First-principles data

crystal  symmetry  theory  result
Sr2SnSe2S2  No. 11  r2SCAN+rVV10  mean Bader charge on strontium atoms 1.56 e; mean Bader charge on tin atoms 1.38 e; mean Bader charge on selenium atoms -1.06 e; mean Bader charge on sulfur atoms -1.19 e
RhGe  No. 14  r²SCAN  ε″ (interband, 3 eV) 16; ε″ (interband, 5 eV) 12
KHgRhF6  No. 74  r²SCAN  ⟨V_Bader⟩(K) 24.1 Å³; ⟨V_Bader⟩(Hg) 18.6 Å³; ⟨V_Bader⟩(Rh) 12.1 Å³; ⟨V_Bader⟩(F) 15.4 Å³
CaEuPBr  No. 160  r2SCAN+rVV10  magnetic moment 1.75 Bohr magnetons per atom